Calculations on the band of the antisymmetric Hf-O stretch of O bonded to three Hf and Si (mixed with the skeletal bend at Si bonded to three Cl and two O; one mode per cell) at the reacting site after the step O-H* + SiCl4 → O-SiCl3* + HCl on OH-covered monoclinic HfO2(-111) (2.3 terminal OH nm⁻², 2.3 bridging OH nm⁻²) (1.3 nm² cell) with DFT (PBEsol) (remark: such values missed their lab check in r2SCAN+rVV10; the product may have lower forms; less sure, as it couples to atoms that were held) yield a harmonic frequency ω of 516 cm⁻¹.
With HSE06//r²SCAN+rVV10, we obtain for the removal of one surface atom as GaH3(g) on H adsorbed on clean GaAs(110), coverage 11.8 nm⁻² (1.35 nm² cell) (remark: not checked against measurements; a rebuilt layer, which a real surface needn't reach; an upper bound) an energy of removal at the most favourable site found, using surface ligands where any are needed of 2.45 eV.
With r²SCAN+rVV10, we obtain for the reaction C=C + HCl → C(Cl)-CH of one molecule with one C=C bond in hydrogenated a-C containing 36 atom % H (C96H54 supercell) (at one 1.32 Å bond picked as typical, with the attacked C bonded to 3 C, and the double bond's other C to 3 C at angles of 116° and 126° to the bond, with the molecule beside it, before it reacts) (remark: the glass is a bond-switching model) a Bader effective charge of the C being attacked of 0.02 e, a Bader charge on the other C of the double bond of -0.13 e, a q_Bader(Cl of the molecule) of -0.40 e and a Bader charge on the transferred H atom of 0.34 e.
Calculations on a cubic CuPd(111) slab in Pm-3m (15.5 Å slab, relaxed in the 1×1 cell, cut between atomic planes 0.86 Å apart, with Cu outermost on one side and Pd on the other) with r2SCAN meta-GGA yield a work function φ (on the side cut with Cu outermost) of 4.65 eV and a work function φ (on the side cut with Pd outermost) of 4.67 eV.
Calculations on a Pca2_1 ZrO2 (001) slab in vacuum (6 cation layers) (polar axis c, 1×2 cell, with 2 × (OH⁻ added on the positive face and H⁺ added on the negative face), doped with 1 Be for Zr and 1 O vacancy per 53 Å² cell, dopants in the outermost cation layer at the polarization's negative face) with r²SCAN+rVV10 (remark: not checked against measurements; sensitive to the arrangement of H) yield a doping-induced shift of the vacuum level at the positive polar face relative to that at the negative polar face of -0.33 eV.
Calculations on an interstitial C atom (C(i)) in hexagonal NbN in P-6m2 (most stable site, C takes a site of N and pushes that atom out, C next to 1 N, host N displaced off the lattice sites, C taken from CH4 with release of H2) with r²SCAN+rVV10 on rescaled r²SCAN geometries (remark: not checked against measurements) yield an E_sol (no ZPE) of 6.45 eV and a ZPE-corrected solution energy (ZPE from r2SCAN) of 5.93 eV.
With r²SCAN+rVV10, we obtain for fluorinated rutile GeO2(110), with 5.6 terminal F and 5.6 bridging F per nm², after replacing 1.9 O per nm² by 2 F each (1.07 nm² cell) (remark: a rebuilt layer, which a real surface needn't reach; from a provisional projection; sensitive to the slab's thickness) an ICOHP before modification, averaged over the intact back bonds to the F and O neighbors of surface Ge that goes on to bind 1 added F of -5.63 eV and an ICOHP averaged over the intact back bonds from surface Ge carrying 1 added F to its F and O neighbors, after modification of -5.87 eV.
With HSE06 ΔSCF, we obtain for an N atom (bonded to 1 H at 1.02 Å and 3 Ga at 1.92 to 1.93 Å; 0.5 Å from the defect's centre; 0.9 Å into the Al0.25Ga0.75N from the interface at the N face (000-1) of Al0.25Ga0.75N) at an N dangling bond (backed by three Ga) with added H (charge +1; spin moment 1 μB; 0.4 Å into the Al0.25Ga0.75N from the interface at the N face (000-1) of Al0.25Ga0.75N) in a stack of Al0.25Ga0.75N/SiO2 heterostructure formed on the polar surfaces of Al0.25Ga0.75N (remark: atoms' shifts narrowly missed their lab check; one small model of the interface; the mean of any spin-split line; its carriers may lie in a trap of the stack's own) a XPS binding-energy shift of N 1s from the same atom's defect-free value of 0.63 eV.
Calculations on a Zn–F defect pair (ZnGa–FO) in beta-Ga2O3 in C2/m (charge +1, spin 1/2, on the Ga site with 4 O at a mean 1.84 Å and the O site with 3 Ga at a mean 1.91 Å, about C1 symmetry, nucleus: O with 3 Ga at 1.88 to 2.04 Å, 2.39 Å from the atom with the most spin) with r²SCAN on HSE06 geometries (remark: in a test radical the isotropic part was over 25% off the all-electron value) yield an a_iso(¹⁷O) of -62.3 MHz and an anisotropic ¹⁷O hyperfine coupling constant b (A∥ = a + 2b) of -46.7 MHz.
With DD-r²SCAN, we obtain for O on C's site next to Si on C's site in 4H-SiC in P63mc (in its lowest form at each charge) (remark: not checked against measurements) a lowest principal elastic dipole moment at charge 0 (positive sign: defect expands the lattice) of 8.8 eV, a P2 (q = 0), elastic dipole tensor eigenvalue with P1 ≤ P2 ≤ P3 (positive for expansion) of 25.3 eV and a largest principal value of the elastic dipole tensor in charge state 0 (positive for lattice expansion) of 41.1 eV.
With HISS, we obtain for an O vacancy in the near-interface region of the SiO2/4H-SiC stack with polar interfaces, model 3 (3.2 Å into the amorphous SiO2 from interface 1, the Si face, (0001), of 4H-SiC against SiO2, at a site bonded to 2 Si) (remark: one site in one model; the same calculation in HSE06 missed its lab check) an effective correlation energy U (negative for negative-U behavior), charge state +1 of -1.46 eV, an effective correlation energy U (negative for negative-U behavior), charge state 0 of 6.48 eV and an effective correlation energy U (negative for negative-U behavior), charge state -1 of -1.97 eV.
With LDA + Kubo-Greenwood on PBEsol geometries, we obtain for randomly located silicon vacancy defects (V_Si) in hexagonal VSi2 in P6222 (3.2 per 100 lattice sites, or 5% of the Si sites, begun with parallel moments, atoms at rest, averaged over directions) (remark: the host has few or slow carriers, so it may be off severalfold) a spin-resolved residual resistivity for spin aligned with the starting magnetization of 250 μΩ-cm and a ρ0↓ (↓ = spin antiparallel to the starting moments) of 250 μΩ-cm.
With optB88-vdW//rev-vdW-DF2, we obtain for Si2Cl6* dissociation to SiCl2SiCl3* + Cl* over Si-precovered, Si-terminated CoSi2(111) (16.1 adatoms/nm²) (1.12 nm² cell) (remark: the same calculation in rev-vdW-DF2 missed its lab check on clean surfaces' barriers) a transition-state energy relative to the adsorbed reactant of 0.76 eV, a saddle-point energy with respect to the gaseous reactant of 0.13 eV and a transition-state energy relative to that on the clean surface, both referenced to the gas phase of -0.15 eV.
With HSE06 hybrid DFT, we obtain for an O vacancy with added NH near the interface of amorphous HfO2 on amorphous SiO2 (0.3 Å into the amorphous HfO2 from interface 1) (remark: one site in one model; the glass itself may hold the carrier; includes a wider rearrangement of the stack; this method missed its lab check) a 0/-2 CTL referenced to the VBM of amorphous HfO2 of 4.63 eV.
With HSE06 hybrid DFT, we obtain for a substitutional Sb impurity at the Zn site (SbZn) in sphalerite (ZnS) a minimum Sb–S interatomic distance in charge state 0 of 2.56 angstrom, a Sb dopant offset from the lattice site at q = 0 of 0.79 angstrom, a minimum Sb–S interatomic distance in charge state -1 of 2.59 angstrom and a Sb dopant offset from the lattice site at q = -1 of 0.93 angstrom.
With LAK on r²SCAN geometries, we obtain for an O atom (bonded to 2 Ga and 1 Zn; 3.52 Å from the defect) at an O vacancy holding one H (charge -1; as H on metal; the missing O was bonded to 2 Ga and 2 Zn; nearest metals Zn at 1.6 Å, Ga at 1.8 Å, Ga at 2.1 Å, Zn at 2.2 Å and Ga at 3.2 Å) in amorphous oxide of Ga and Zn in the atomic ratio 5:1 (remark: such values missed their lab check; a learned potential made the glass; metals trap two of the electrons) a C_Q(¹⁷O) of -2.34 MHz.
With rev-vdW-DF2, we obtain for an adlayer of CN on Rh(100) (1.16 nm² cell) (remark: lies above a mixture of thinner and denser layers in rev-vdW-DF2) an E_f/adsorbate (mean) at 7.7 per nm², gas references CH4, NH3 and H2 of 1.97 eV, an E_f/adsorbate (mean) at 11.2 per nm², gas references CH4, NH3 and H2 of 2.67 eV and an E_f/adsorbate (mean) at 12.0 per nm², gas references CH4, NH3 and H2 of 2.86 eV.
With rev-vdW-DF2 on r²SCAN+rVV10 geometries, we obtain for the reaction Se-Se + HCl → Se-Cl + H-Se of one molecule with one Se-Se bond in amorphous As2Se3 (at one 2.35 Å bond picked for a low transition state and for a low product, with the attacked Se bonded to 1 Se and 1 As, and the leaving Se to 1 Se and 1 As at an angle of 92° to the bond) (remark: barely checked against measurements; a learned potential made the glass; probably about 0.2 eV too low, to judge by coupled cluster on molecules; the highest of 2 saddles) an ETS (vs. free gas + empty glass) of 0.43 eV and an activation energy relative to the molecule's lowest-energy state next to the bond of 0.38 eV.
Calculations on the reaction NH3 → NH2* + H* (dissociative adsorption) on bare α-quartz SiO2(0001), closed by siloxane bridges (1.44 nm² cell) with HSE06-D3(BJ)//r²SCAN+rVV10 (remark: one edge is a state of the slab's back) yield a calculated initial band gap Eg of the thin slab with its surface states of 7.71 eV, a pre-reaction HOMO level of the slab relative to E_vac of -9.71 eV and a position of the initial slab's lowest empty electronic state relative to E_vac of -2.00 eV.
With PBEsol on HSE06 geometries, we obtain for a La–Ga defect pair (LaZr–GaZr) in monoclinic ZrO2 in P21/c (charge -1, spin 1/2, about C1 symmetry, nucleus: Zr with 7 O at 2.03 to 2.37 Å, 2.14 Å from the atom with the most spin) (remark: this charge is never the stable one; the isotropic part is numerically unsure by about 3 MHz; the isotropic part lacks core polarization) an a_iso(⁹¹Zr) of 9.95 MHz.
Calculations on gaseous RuClBr (name: bromochlororuthenium) with binary-encounter-Bethe (BEB) theory on G0W0 levels//ωB97X-D3(BJ) (remark: not checked against measurements) yield a σ_max (total electron-impact ionization) of 13.3 Å² and a position of the maximum in the electron ionisation cross-section of 67 eV.
With transition-state theory on r²SCAN+rVV10, we obtain for a single Cr adatom at an A step (with a square microfacet) of Cu(111) (remark: this method missed its lab check on barriers; only a scale, as the barrier is under 3 kT) a terrace diffusion hop rate per path at 25 °C of 2.7e+11 s⁻¹, a terrace diffusion hop rate per path at 100 °C of 3.7e+11 s⁻¹, a terrace diffusion hop rate per path at 250 °C of 5.2e+11 s⁻¹ and a terrace diffusion hop rate per path at 400 °C of 6.3e+11 s⁻¹.
Calculations on an O atom (bonded to 2 Ga and 1 Zn at 1.83 to 1.94 Å) (the lower in coupling of 2 such) in amorphous oxide of Ga and Zn in the atomic ratio 2:1 (defect-free, quenched sample 3) with HSE06 on r²SCAN geometries (remark: such values missed their lab check; a learned potential made the glass) yield a C_Q(¹⁷O) of 5.43 MHz.
Calculations on t-phase Hf0.5Zr0.5O2 (P42/nmc) with 3.12% Sr (cation-site basis) and 1.56% compensating O vacancies (O-site basis) (clamped to the polar phase's (111) plane at -2% biaxial strain, in its own lowest orientation, one quasi-random Zr16Hf15SrO63 cell) with HSE06 on r²SCAN+rVV10 geometries (remark: not checked against measurements; the tetragonal cell is distorted, and is tetragonal only on average) yield a highest occupied electronic level measured from that of the polar Pca2_1 film, with energies lined up at the anions of 0.03 eV and a conduction band edge relative to that of the polar Pca21 film, with levels aligned at the anions of 0.29 eV.